First-principles data

ωB97M-V//r2SCAN+rVV10 predicts that the reaction H* → H(g) (desorption of a radical) at a surface C atom on H-covered diamond (110) surface (surface cell area 1.07 nm²) (remark: not checked against measurements) has an E_desorption of 4.49 eV.